crystal  space group  case  theory  remark  result
parallel-stacked bilayer MoGe2N4 (AbBcBbA BcCaCcB)  -  sites labeled bottom to top, uppercase for anions and lowercase for cations  r2SCAN+rVV10  not checked against measurements  dipole potential step (upper vacuum relative to lower vacuum) 120.3 mV; atom-averaged electrostatic potential of the upper layer minus that of the lower layer 118.0 mV; 2D electron density lost by the bottom layer to the top layer -2.18 ×10¹² cm⁻²
adsorbed CH3 on Mo(321) with preadsorbed (CH3)3CN at 3.0 per nm²  -  supercell area of 1.67 nm²  r2SCAN+rVV10//rev-vdW-DF2  the same calculation in rev-vdW-DF2 missed its lab check on clean surfaces; the layer has a lower arrangement that the search missed; the search may have missed a lower arrangement of the layer  surface binding energy of the adsorbate, E_b (negative if bound) -2.70 eV
wurtzite ZnO  P6_3mc  Ga_Zn–N_O complex, net charge +1, electron spin 1/2, roughly Cs local symmetry  hybrid DFT (HSE06)  -  combined contribution of all gallium atoms to the net spin magnetisation 0.00 electrons; combined contribution of all nitrogen atoms to the net spin magnetisation 0.71 electrons; combined contribution of all oxygen atoms to the net spin magnetisation 0.19 electrons; combined contribution of all zinc atoms to the net spin magnetisation 0.10 electrons
clean c-TaN(100) with a distorted structure  -  surface Ta atom (bonded to 5 N, and to Zn and C of the adsorbate; 0.6 Å below the adsorbate-free surface's top heavy atom; one of 2 alike) beside intact adsorbed ZnEt2, adsorption density 0.65 nm⁻²  RPBE ΔSCF on r2SCAN+rVV10 geometries  its lab check passed, but had no case like this; the thin slab distorts; the surface is metastable, as it has a lower form; the slab is probably too thin, so it may be 0.4 eV off  tantalum 4f7/2 core-electron binding energy shift (ΔCEBE) from the same level in the substrate -0.18 eV
Er-doped antipolar orthorhombic Pbca HfO2 with 6.25% Er on the cation sites and 1.56% charge-compensating O vacancies on the O sites  -  in-plane cell vectors of the polar phase's (001) plane scaled by +2% biaxial strain, own orientation of lowest energy, one special quasi-random Hf30Er2O63 cell  r2SCAN+rVV10  -  volume per cation 33.95 Å^3; average in-plane stress (positive = tensile, negative = compressive) 7.1 GPa
ordered Mg0.25Zn0.75Se  P-43m  Co_i, alloy with ordered site occupancies  DD-RSH-CAM  a lower state may be missing; less sure for a partly filled d or f shell; this method missed its lab check  (2+/+) CTL above the VBM 2.00 eV; (2+/+) CTL below the CBM 1.37 eV
C  Fd-3m  B on C's site next to S on C's site, charge 0, spin 1/2, about Cs symmetry, nucleus: C with 4 C at 1.53 to 1.56 Å, 2.98 Å from the atom with the most spin, mean of 2 alike  PBEsol on HSE06 geometries  -  ¹³C isotropic hyperfine parameter a_iso 32.7 MHz; ¹³C anisotropic hyperfine parameter b (A∥ = a + 2b) 0.74 MHz; site spin magnetisation (Voronoi-cell integration) 0.008 electrons
NbC  Fm-3m  vacancy-mediated Bi diffusion, substitutional on the C site, paired with a C vacancy, chemical potentials limited by the elemental phases or spontaneous vacancy formation, competing compounds neglected  DFT (r2SCAN)  this method missed its lab check; diffusion in real samples may be far faster  Nb-rich activation energy for diffusion via equilibrium vacancies 3.37 eV; C-rich activation energy for diffusion via equilibrium vacancies 3.44 eV